Calculated properties

Ge GB diffusion in fcc Au (along the Σ7 (321)[-111] symmetric tilt GB); PBEsol (remark: the same calculation in r2SCAN missed its lab check); energy of the substitutional Ge above the most stable state of Ge there 0.00 eV; energy of the pair of substitutional Ge and a vacancy on Au sites above the most stable state of Ge there 0.36 eV; energy of the Ge interstitial or interstitialcy above the most stable state of Ge there 0.50 eV